[GGA-PBEsol] CuCo6 (C2/m): net magnetic moment μ = 1.38 μB/atom
[HSE] Al2NiLu(001) surface (Cmcm), 16.9-Å-thick slab: electronic DOS in a window of about ±0.2 eV centered on the Fermi energy = 0.390 states/eV per atom
[HSEsol] RbLiRuF6 (P312), (11-20) surface, 10.6 Å film (remark: doubtful): largest atomic spin magnetic moment = 3.056 Bohr magnetons
[PET-OMAD-S (machine-learned potential)] dizirconium carbide(11-20) surface (R-3m), 8.3-Å-thick slab: surface energy per unit area = 2.29 J m-2
[r²SCAN+D3(BJ)] ZrSn3S5Te3 (P3m1), As substituting for S (site 1 of 5), 1 in 15: energy of substitution = 1.09 eV
[AM05] double perovskite strontium aluminum tantalate (Fm-3m), substitutional Cd impurity at the Ta site (Cd_Ta), 1 out of 4 (remark: doubtful: it includes the strain energy of another functional's geometry): energy of substitution = 12.88 eV
[PET-MAD-S 1.6 (machine-learned potential)] Mg3RhAl3Si2 (P-62m), (10-10) surface, 5.8 Å film: surface energy per unit area = 1.19 J m-2
[LDA (VWN)] titanium trialuminide (I4/mmm), substitutional Mg impurity at the Ti site (Mg_Ti) (site 1 of 2), 25% Mg doping: electronic DOS in a window of about ±0.4 eV centered on the Fermi energy = 0.448 states/eV per atom
[HSE] ScMgS2(11-20) surface (R-3m), 10.8-Å-thick slab: electronic DOS in a window of about ±0.2 eV centered on the Fermi energy = 0.465 states/eV per atom
[r²SCAN] MgBa2TeO6 (Fm-3m), substitutional Rb impurity at the Ba site (Rb_Ba), 1 out of 8: a-axis lattice constant = 8.144 Å, avg. dopant–NN distance (12 neighbors) = 2.929 Å, relative change in volume per atom = 0.233 %
[GGA-PBEsol] Sn3CdTe4 (P4/mmm): cell volume per atom = 30.0 A^3/atom
[AK13] cubic barium metastannate (Pm-3m), neutral interstitial Ba (Ba_i), 40-atom supercell: calculated largest energy gap near the Fermi level = 1.588 eV, calculated gap between the highest occupied and lowest unoccupied levels = 0.000 eV; vs experiment: undoped BaSnO3 (Pm-3m): band gap = 3.0 eV
[GGA-PBEsol] Sn2Na3F6Cl (R-3c): bulk modulus B = 20 GPa
[HISS] PdRh2Ti (P4/mmm), neutral Ti-on-Pd antisite defect (Ti_Pd), 32-atom supercell: electronic DOS in a window of about ±0.4 eV centered on the Fermi energy = 0.533 states/eV per atom
[LAK] Ru3NbGe2 (P4/mmm), neutral vacant Ru site (Va_Ru) (13-fold site), 24-atom supercell, referenced to the pure elements (remark: doubtful: it includes the strain energy of another functional's geometry): defect formation enthalpy ΔHf = 1.47 eV
[HSE] Cu5Zn2Al, (100) film, about 7 Å thick ({110} on the underlying tetragonal axes), with Ga for the outermost Al: calculated band gap = 0.00 eV
[MACE-MPA-0 (machine-learned potential)] NiCo2Ge2 (Pmma), Ga substituting for Co (10-fold site), 1 in 12: energy of substitution = 0.53 eV
[GGA-PBEsol] AuRh2Ti3 (P4/mmm), substitutional Zr impurity at the Ti site (Zr_Ti) (next to 8 Rh and 4 Ti), 1 out of 12: electronic DOS in a window of about ±0.4 eV centered on the Fermi energy = 1.207 states/eV per atom, spin polarization ratio near the Fermi energy = 1.88 %, total spin moment ms of the cell = 1.391 Bohr magnetons, largest atomic spin magnetic moment = 0.157 Bohr magnetons
[GGA-PBEsol] IrNbTa2 (P42/mmc): electronic DOS in a window of about ±0.4 eV centered on the Fermi energy = 0.638 states/eV per atom
[vdW-DF2] Zn2Hg2CdSe5(100) surface (Imm2), 6.2-Å-thick slab: calculated direct band gap = 1.046 eV
[r²SCAN] Ru4MnGe3 (I4/mmm), substitutional Al impurity at the Ge site (Al_Ge) (14-fold site), 1 out of 12: electronic DOS in a window of about ±0.4 eV centered on the Fermi energy = 0.435 states/eV per atom, total spin moment ms of the cell = 0.021 Bohr magnetons, largest atomic spin magnetic moment = 3.432 Bohr magnetons
[GGA-PBEsol] Mg25Sn2Te27 (Imm2), middle pair: defect–defect interaction energy (negative if attractive) = -0.050 eV
[vdW-DF] W3NbSe5Te3 (P3m1), neutral Li at an interstitial site (Li_i), 36-atom supercell: electronic DOS in a window of about ±0.4 eV centered on the Fermi energy = 0.327 states/eV per atom
[r²SCAN] LaScPd2 (P4/mmm), neutral Pd-on-Sc antisite, 32-atom cell: average outward relaxation of the first-neighbor shell around the defect = 0.107 Å, largest atomic shift in the host crystal = 0.463 Å
[PET-OMat-S (machine-learned potential)] TlAsTe2 (R3m): shear modulus (VRH average) = 14.28 GPa, VRH Young's modulus = 37.25 GPa, c11 = 49.40 GPa, c12 = 20.72 GPa, c13 = 24.19 GPa, c33 = 48.79 GPa
[DD-RSH-CAM] spinel CdIn2O4 (Fd-3m), Ga substituting for In, 1 in 16: calculated largest energy gap near the Fermi level = 3.641 eV, calculated gap between the highest occupied and lowest unoccupied levels = 3.641 eV
[GGA-PBEsol] Al8Mn5 (R3m), substitutional As impurity at the Al site (As_Al) (next to 9 Al and 3 Mn), 1 out of 16: energy of substitution = 0.54 eV
[GGA-PBEsol] GaCu2NiSc4(11-20) surface (R-3m), 9.1-Å-thick slab: electronic DOS in a window of about ±0.2 eV centered on the Fermi energy = 0.749 states/eV per atom
[GGA-PBEsol] LuTeH(11-20) surface (P-6m2), 7.7-Å-thick slab: calculated band gap = 1.33 eV
[DFT-LDA] Pt5Fe (P-62m): electronic DOS in a window of about ±0.2 eV centered on the Fermi energy = 1.081 states/eV per atom, spin polarization ratio near the Fermi energy = 2.90 %, largest atomic spin magnetic moment = 3.105 Bohr magnetons
[MACE-MPA-0 (machine-learned potential)] PdCo2Fe3 (P4/mmm): shear modulus (VRH average) = 68.70 GPa, VRH Young's modulus = 182.8 GPa, c11 = 244.3 GPa, c12 = 121.7 GPa, c13 = 168.2 GPa, c33 = 217.8 GPa
[BEEF-vdW] monoclinic Nb6C5 (C2/m), Ta substituting for Nb (site 1 of 2), 1 in 18: electronic DOS in a window of about ±0.4 eV centered on the Fermi energy = 0.355 states/eV per atom